Formula, Symmetry, Case, Functional, Remark, Result, observed
In2Al2NP3, #5, -, DD-RSH-CAM, -, calculated direct band gap 1.344 eV, -
GeAs (germanium monoarsenide), #12, -, r2SCAN+D3(BJ), -, lattice parameter a 6.530 Å; cell parameter along the b axis 3.770 Å; unit-cell parameter c 8.084 Å; ρ 5.113 g/cm^3; mean nearest-neighbour distance 2.440 Å; average distance d_avg from Ge to the 4 nearest atoms 2.442 Å, "GeAs (tetragonal high-pressure phase (distorted NaCl), quenched, I4mm): density 6.1 g/cm³ (X-ray density)"
ordered K2S0.5Se0.5, #123, -, r2SCAN meta-GGA, doubtful, directionally averaged hole effective mass (harmonic mean) 3.130 m₀, -
WMo2Mn, F-43m, -, MACE-MPA-0 (machine-learned potential), without LO-TO splitting, highest phonon wavenumber at q = 0 (without LO–TO splitting) 226 1/cm, -
pseudocubic Si3P4, P-43m, -, GW (G₀W₀@HSE06), -, calculated E_gap 1.22 eV, -
KGeAs, #186, -, TASK, -, electron effective mass m* 0.13 m₀, -
ordered InP0.8Sb0.2, #119, under biaxial strain of -3% in the (001) plane, HSE12, -, calculated direct band gap 0.943 eV, -
MoPd6Zn, P4/mmm, -, DFT (PBEsol), -, bulk modulus K 207 GPa, -
MgPt6Sn, #123, -, DFT-LDA, -, volume per atom 15.3 Å3/atom, -
Sn3S4Se2, #12, -, PET-MAD-S 1.6+D3(BJ) (machine-learned potential), without LO-TO splitting, highest phonon wavenumber at q = 0 (without LO–TO splitting) 331 1/cm, -
PbSi3CGe3, Pmm2, +3.6% biaxial strain in the (100) plane, r2SCAN meta-GGA, -, volume per atom 21.5 Å3/atom, -
Ca2PbCl6, #12, same cell size and shape as Ca2PbBr6, rVV10, -, lowest optical-branch frequency at the BZ center (negative for an imaginary mode) 15.34 1/cm, -
LaAg2In2, #69, -, r2SCAN meta-GGA, -, volume per atom 24.7 Å3/atom, -
Zr4V4SnGe3, #107, -, optPBE-vdW, -, DOS within ~0.4 eV of E_F 0.569 states/eV per atom; ZrVSn–ZrVGe mixing energy (P4/nmm endmembers as reference) 19.76 meV/atom, -
half-Heusler TiPtGe, F-43m, -3% biaxial strain in the (110) plane, SCAN+rVV10, -, calculated direct band gap 1.927 eV, -
K4Na3LiS2Se2, #42, -, r2SCAN meta-GGA, -, electron effective mass m* 0.30 m₀, -